First-principles data

Formula  Case  Theory  Remark  Adsorption energy prior to reaction, negative for binding [eV]  Reaction energy after desorption of the gaseous product, relative to the separated reactants [eV]  Energy of reaction from isolated reactants to adsorbed products, before any product desorbs [eV]  E_des (product) [eV]
H-passivated Si(001)-(2×1) with nonrebonded SB step edges  reaction SiH4(g) + H* → SiH3* + H2(g) (exchange with a surface group; the molecule's Si atom gives one of its own H atoms to the leaving group, and takes the surface's) at a surface Si atom at a step's edge, 4.73 nm² supercell  RPBE//r²SCAN+rVV10  not checked against measurements  0.15  0.32  0.33  -0.01